Simulation summary

[DFT-r2SCAN] amorphous indium gallium zinc oxide with an atomic ratio of In:Ga:Zn = 1:2:1, O atom (bonded to 1 In and 3 Zn; 2.96 Å from the defect) at interstitial H (charge -1; as a hydroxyl; nearest metals Ga at 2.4 Å, Zn at 2.5 Å, Zn at 2.5 Å, In at 2.6 Å and Ga at 2.8 Å) (remark: such values missed their lab check; a learned potential made the glass; metals trap two of the electrons, and in HSE06 such forms are almost never as stable as charge +1): ¹⁷O quadrupole coupling C_Q (eQV_zz/h) = 1.03 MHz, EFG asymmetry parameter η = 0.63
[HSE06 on r2SCAN geometries] amorphous In-Ga-Zn oxide (In:Ga:Zn = 5:1:6), O atom (bonded to 1 In, 1 Ga and 1 Zn at 1.79 to 2.11 Å), defect-free, quenched sample 2 (remark: such values missed their lab check; a learned potential made the glass): ¹⁷O quadrupole coupling C_Q (eQV_zz/h) = 3.34 MHz
[LAK on r2SCAN geometries] amorphous InGaZnO4 (cooled at 270 K/ps), O atom (bonded to 3 Ga and 1 Zn; to 3 Ga without the defect; 2.63 Å from the defect) at interstitial H (charge -1; as H on metal; nearest metals Ga at 1.7 Å, In at 2.3 Å, Ga at 2.5 Å, Ga at 2.6 Å and Zn at 3.1 Å) (remark: such values missed their lab check; a learned potential made the glass; usually not the lowest form at this charge): ¹⁷O quadrupole coupling C_Q (eQV_zz/h) = 4.29 MHz
[LAK on r2SCAN geometries] amorphous indium gallium zinc oxide with an atomic ratio of In:Ga:Zn = 2:1:1, O atom (bonded to 2 In and 2 Zn; 3.39 Å from the defect) at an O vacancy holding one H (charge -1; as H on metal; the missing O was bonded to 1 Ga and 2 Zn; nearest metals Zn at 1.6 Å, Ga at 1.6 Å, Zn at 2.2 Å, Zn at 2.6 Å and In at 3.3 Å) (remark: such values missed their lab check; a learned potential made the glass; the structure isn't a minimum in HSE06; it may ionize in a larger cell; metals trap two of the electrons, and in HSE06 such forms are almost never as stable as charge +1): ¹⁷O quadrupole coupling C_Q (eQV_zz/h) = 2.04 MHz
[DFT-r2SCAN] amorphous indium gallium zinc oxide with an atomic ratio of In:Ga:Zn = 1:3:2, O atom (bonded to 1 In, 1 Ga and 1 Zn; 3.00 Å from the defect) at an O vacancy (charge +2; the missing O was bonded to 1 In, 1 Ga and 1 Zn; nearest metals In at 2.4 Å, Zn at 2.4 Å, Ga at 3.2 Å, Ga at 3.3 Å and In at 3.4 Å) (remark: such values missed their lab check; a learned potential made the glass; includes a lasting rearrangement of the glass): ¹⁷O quadrupole coupling C_Q (eQV_zz/h) = 6.23 MHz, EFG asymmetry parameter η = 0.34
[r2SCAN with semicore states] amorphous oxide of In and Ga in the atomic ratio 3:1, O atom (bonded to 4 In at 2.11 to 2.60 Å), no defects, quench #2 (remark: such values missed their lab check; a learned potential made the glass): ¹⁷O quadrupole coupling C_Q (eQV_zz/h) = 2.57 MHz
[LAK on r2SCAN geometries] Ga2O3 with an amorphous structure, O atom (neighbours Ga at 1.84 Å (which has 4 O), Ga at 1.90 Å (5 O), Ga at 1.91 Å (3 O); 3.06 Å from the defect) at an O vacancy (charge 0; the missing O was bonded to 3 Ga; nearest metals Ga at 1.5 Å, Ga at 1.7 Å, Ga at 2.2 Å, Ga at 3.3 Å and Ga at 3.5 Å) (remark: such values missed their lab check; a learned potential made the glass): ¹⁷O quadrupole coupling C_Q (eQV_zz/h) = 5.20 MHz, EFG asymmetry parameter η = 0.20
[HSE06 on r2SCAN geometries] amorphous indium gallium zinc oxide with an atomic ratio of In:Ga:Zn = 4:2:3, O atom (bonded to 2 In, 1 Ga and 1 Zn at 1.82 to 2.25 Å), no defects, quench #2 (remark: such values missed their lab check; a learned potential made the glass): ¹⁷O quadrupole coupling C_Q (eQV_zz/h) = -2.68 MHz
[LAK on r2SCAN geometries] In2O3 with an amorphous structure, O atom (bonded to 3 In at 2.08 to 2.19 Å), no defects, quench #2 (remark: such values missed their lab check; a learned potential made the glass): ¹⁷O quadrupole coupling C_Q (eQV_zz/h) = 5.38 MHz
[HSE06 on r2SCAN geometries] amorphous indium gallium zinc oxide with an atomic ratio of In:Ga:Zn = 4:1:1, O atom (bonded to 3 In; 1.62 Å from the defect) at an O vacancy holding two H (charge +2; as one H on metal and a hydroxyl; the missing O was bonded to 3 In and 1 Zn; nearest metals Zn at 1.9 Å, In at 2.1 Å, In at 2.2 Å, In at 2.4 Å and In at 3.6 Å) (remark: such values missed their lab check; a learned potential made the glass): ¹⁷O quadrupole coupling C_Q (eQV_zz/h) = 1.46 MHz
[DFT-r2SCAN] amorphous oxide of In and Zn in the atomic ratio 5:1, O atom (bonded to 2 In and 2 Zn at 1.98 to 2.30 Å), no defects, quench #2 (remark: such values missed their lab check; a learned potential made the glass): ¹⁷O quadrupole coupling C_Q (eQV_zz/h) = -2.41 MHz, EFG asymmetry parameter η = 0.81
[LAK on r2SCAN geometries] amorphous oxide of In and Ga in the atomic ratio 1:1, O atom (bonded to 2 In and 1 Ga; 2.88 Å from the defect) at an O vacancy holding two H (charge +2; as one H on metal and a hydroxyl; the missing O was bonded to 1 In and 2 Ga; nearest metals In at 2.0 Å, Ga at 2.2 Å, Ga at 2.2 Å, Ga at 3.2 Å and In at 3.3 Å) (remark: such values missed their lab check; a learned potential made the glass; the structure isn't a minimum in HSE06): ¹⁷O quadrupole coupling C_Q (eQV_zz/h) = 3.28 MHz